- inverse spinel Mg2TiO4 in #74, (010) in-plane biaxial strain of +3%, no out-of-plane cell relaxation: DFT (PBEsol) computed band gap 2.48 eV
- Li2CdPbO4 in #10: HSE06 hybrid DFT computed band gap 2.02 eV
- TiMnPdCd in #47: r2SCAN meta-GGA (remark: doubtful) computed band gap 0.00 eV
- Re3Ir in Pm-3m, +2% biaxial strain in the (001) plane, other dimensions held: MN12-L computed band gap 0.00 eV
- ScBi3Sb2Te9 in #156, uniaxial strain ε = -0.5% along [11-20]: HSE06+D3 computed band gap 0.66 eV
- Ca2TiSnPN3 in #6: MS-PBEl computed band gap 0.34 eV
- Ca2Cu2ZnO2S2 in #139: HSE06 hybrid DFT computed band gap 2.19 eV
- Mg3BN3 in #123, (001) in-plane biaxial strain of +2%, no out-of-plane cell relaxation: r2SCAN meta-GGA computed band gap 0.51 eV
- Pb3SSe2 in #164: DFT-LDA computed band gap 0.28 eV
- Sn3PtS6Se2 in P3m1: r2SCAN+rVV10 computed band gap 0.54 eV
- Sn7S6Se in R-3, on the lattice of Pb7S6Se: HSE06 hybrid DFT computed band gap 0.31 eV
- LaSb in #216: DFT-LDA computed band gap 1.23 eV; vs experiment: LaSb (NaCl type, Fm-3m): band gap = 0 eV (a metal, no gap)
- Au2NiSn in #160, [1-100]–[0001] shear strain: +3.6%: HSE06 hybrid DFT computed band gap 0.00 eV
- BaAu in #221: HSE06 hybrid DFT computed band gap 0.00 eV
- TiGeO4 in I-4, on the lattice of SiGeO4: HSE06 hybrid DFT computed band gap 6.19 eV
- CS2 in #136, +2.25% equibiaxial strain in (001): DD-RSH-CAM computed band gap 6.05 eV
- CaGeTe2 in #123: HSE06 hybrid DFT (remark: doubtful) computed band gap 1.05 eV
- Hg3GeS2Se2 in Cmmm, on the lattice of Pb3GeS2Se2: HSE06 hybrid DFT computed band gap 0.00 eV
- Ru3Ge in #225, using the Co3Ge cell parameters: DFT-LDA computed band gap 0.00 eV
- BaPd2Sb2 in #139, uniaxial strain ε = +2.4% along [100]: SCAN computed band gap 0.00 eV
- C7H12Cl6N6O6 in C2, at 1 GPa: rVV10 computed band gap 3.71 eV
- Cu2CdSiSe2Te2 in #42, -1.5% equibiaxial strain in (100): r2SCAN50 computed band gap 3.53 eV
- CTe2 in P42/mnm: HSE12 computed band gap 1.86 eV
- Ni2AlB2 in #65: v2-sregTM computed band gap 0.00 eV